Formula  Symmetry  Case  Theory  Remark  Result  lab value
Al2MgBa2As4  C2/m  -  HSE06  -  computed widest gap near the Fermi level 0.861 eV; computed gap between filled and empty levels 0.861 eV  -
ordered Cd0.5Hg0.5Te  P2_1/c  neutral cadmium-site vacancy, periodic cell with 32 atoms  DSH  -  computed widest gap near the Fermi level 1.249 eV; computed gap between filled and empty levels 1.249 eV  -
Ga5AlN5As  P3  -  r²SCAN0  -  computed widest gap near the Fermi level 3.396 eV; computed gap between filled and empty levels 3.396 eV  -
ordered Cs1.5Na1.5As  R-3m  -  r²SCAN+D3(BJ)  -  computed widest gap near the Fermi level 0.644 eV; computed gap between filled and empty levels 0.644 eV  -
BiBaLi  P6_3/mmc  antimony substitutional on bismuth, 1 out of 8  HSE06  -  computed widest gap near the Fermi level 1.145 eV; computed gap between filled and empty levels 1.145 eV  -
Sb6S2Te7  P-1  neutral tellurium-site vacancy (site 2 of 4), periodic cell with 30 atoms  HSE06+D3(BJ)  -  computed widest gap near the Fermi level 0.574 eV; computed gap between filled and empty levels 0.574 eV  -
sulvanite-type Cu3VTe4  P-43m  W substituting for V, 1 in 4  r²SCAN+D3(BJ)  -  computed widest gap near the Fermi level 0.510 eV; computed gap between filled and empty levels 0.000 eV  -
InAlScYN4  P2/m  neutral yttrium antisite on the scandium site, periodic cell with 32 atoms  r²SCAN  -  computed widest gap near the Fermi level 1.867 eV; computed gap between filled and empty levels 1.867 eV  -
Al4Ga3As7  Imm2  -  HSE12  -  computed widest gap near the Fermi level 2.277 eV; computed gap between filled and empty levels 2.277 eV  -
PdK2Se2  Immm  -  HSE06  -  computed widest gap near the Fermi level 1.681 eV; computed gap between filled and empty levels 1.681 eV  -
AgLiCl2  P-4m2  neutral chlorine-site vacancy, periodic cell with 32 atoms  r²SCAN  doubtful  computed widest gap near the Fermi level 1.304 eV  -
PbFCl-type LaSF  -  selenium substitutional on sulfur, 1 out of 8  HSE06  -  computed widest gap near the Fermi level 2.295 eV; computed gap between filled and empty levels 2.295 eV  undoped LaSF (tetragonal, PbFCl type, P4/nmm): optical gap 3.0 eV (diffuse reflectance)
rock-salt MgO  -  selenium substitutional on magnesium, 1 out of 27  HSE06  doubtful  computed widest gap near the Fermi level 2.232 eV  undoped MgO (NaCl type, Fm-3m): band gap 8.0 eV
Zn2Si3O8  C2/m  neutral oxygen-site vacancy (next to 1 Si), periodic cell with 39 atoms  DD-r²SCANH  -  computed widest gap near the Fermi level 5.643 eV; computed gap between filled and empty levels 5.643 eV  -
MnPbNa2Cl6  R3  neutral sodium-site vacancy (site 1 of 2), periodic cell with 30 atoms  r²SCAN+rVV10  -  computed widest gap near the Fermi level 1.607 eV; computed gap between filled and empty levels 0.186 eV  -
Ga6P4AsSb  Pm  -  HSE06  -  computed widest gap near the Fermi level 1.105 eV; computed gap between filled and empty levels 1.105 eV  -
ordered Mg0.5Zn0.5Se  Cm  cadmium substitutional on zinc (site 1 of 4), 1 out of 8  HSEsol+SOC  -  computed widest gap near the Fermi level 2.571 eV; computed gap between filled and empty levels 2.571 eV  -
FeLa2LiO6  R-3  chromium substitutional on lithium, 1 out of 4  HSE06  not the ground state; doubtful  computed widest gap near the Fermi level 2.078 eV  -
ordered W0.25Mo0.75S0.5Te1.5  Imm2  -  HSE06  -  computed widest gap near the Fermi level 0.834 eV; computed gap between filled and empty levels 0.834 eV  -
TlNaFr2Cl6  Fm-3m  lithium substitutional on sodium, 1 out of 4  r²SCAN  -  computed widest gap near the Fermi level 3.223 eV; computed gap between filled and empty levels 2.199 eV  -
Zn2WO4  C2/c  S substituting for O (3-fold site), 1 in 16  r²SCAN  -  computed widest gap near the Fermi level 1.271 eV; computed gap between filled and empty levels 1.271 eV  -
K3AlO3  C2/m  neutral O vacancy (3-fold site), 28-atom cell  GGA-PBEsol  -  computed widest gap near the Fermi level 1.745 eV; computed gap between filled and empty levels 1.745 eV  -
MoBi6O12  R-3  -  HSEsol  -  computed widest gap near the Fermi level 2.823 eV; computed gap between filled and empty levels 2.823 eV  -
BiSb5Te9  P3m1  Cd substituting for Bi, 1 in 4  LDA  -  computed widest gap near the Fermi level 0.302 eV; computed gap between filled and empty levels 0.000 eV  -
LaSAt  R-3m  -  r²SCAN+D3(BJ)  -  computed widest gap near the Fermi level 2.559 eV; computed gap between filled and empty levels 2.559 eV  -
ordered Ga0.2Al0.8P0.4As0.6  I-4m2  neutral gallium antisite on the aluminum site (next to 2 As and 2 P), periodic cell with 50 atoms  r²SCAN+D3(BJ)  -  computed widest gap near the Fermi level 1.827 eV; computed gap between filled and empty levels 1.827 eV  -
Cd2SeTe  Pmc21  S substituting for Se, 1 in 8  evGW0@PBEsol  -  computed widest gap near the Fermi level 1.070 eV; computed gap between filled and empty levels 1.070 eV  -
Cd10SSe5Te4  P1  I substituting for Te (site 1 of 4), 1 in 8  PBEsol+D3  -  computed widest gap near the Fermi level 0.247 eV; computed gap between filled and empty levels 0.000 eV  -
Na2BSO4F3  P-1  N substituting for O (site 2 of 4), 4.17% N  HSE06  -  computed widest gap near the Fermi level 3.684 eV; computed gap between filled and empty levels 3.152 eV; net spin moment of the cell 1 μB; largest spin moment on one atom 0.527 μB  -
ordered In0.2Ga0.6Al0.2N  Imm2  neutral indium-site vacancy, periodic cell with 50 atoms  HISS  doubtful  computed widest gap near the Fermi level 1.280 eV  -
AuKRbP  Amm2  -  GW (G₀W₀@PBEsol)  -  computed widest gap near the Fermi level 1.338 eV; computed gap between filled and empty levels 1.338 eV  -
ordered Hg0.375Zn0.625S0.875Se0.125  P3m1  -  CAM-B3LYP  -  computed widest gap near the Fermi level 3.911 eV; computed gap between filled and empty levels 3.911 eV  -